r²SCAN on r²SCAN+rVV10 geometries gives a surface Ta atom (bonded to 3 N, and to 2 F of the adsorbate; 0.1 Å above the adsorbate-free surface's top heavy atom) beside reacted MoF6 (split into F4Mo (on Ta) and 2 × F (on Ta)) on bare θ-TaN(0001), ending in Ta (surface coverage 1.12 nm⁻²) (remark: the surface is metastable, as it has a lower form; other products may be lower) a Bader charge of Ta (ground state) of 1.23 e and a Bader charge of Ta (with the core hole, counting its charge) of 0.67 e.